DFT results

K at the In position in zinc-blende indium monophosphide in F-43m (charge -2, K relaxed off the site) was studied in r2SCAN, where its off-center displacement of K equals 0.77 angstrom.